Calculated properties

crystal  functional  remark  E_seg relative to the same defect in bulk TiN (negative = bound) [eV]
diffusion of the N vacancy along the Σ9 (221)[1-10] symmetric tilt grain boundary in rock-salt TiN  r2SCAN  not checked against measurements  -0.27